At the DFT-LDA level, V2Te3 (space group R-3) (+2% biaxial (0001) strain at constant perpendicular cell length) shows a DOS within ~0.2 eV of EF of 1.136 states/eV per atom, a spin polarization ratio near the Fermi energy of 85.47 % and a maximum spin magnetic moment on a single atom of 1.945 Bohr magnetons. At the DFT (PBE) level, MgGePBi (space group R3m) (8 GPa) (remark: doubtful) shows a DOS within ~0.2 eV of EF of 0.306 states/eV per atom.